When the tetragonal PbSn₄Se₅(100) surface (I4/mmm) (film 4.2 angstroms in thickness) is calculated with GGA-PBE (remark: doubtful: it includes the strain energy of another functional's geometry), the E_surf is 0.14 J m⁻².

When the alpha-CdSO₄(100) surface (film 6.5 angstroms in thickness) is calculated with SevenNet-0 (machine-learned potential), the E_surf is 0.30 J m⁻².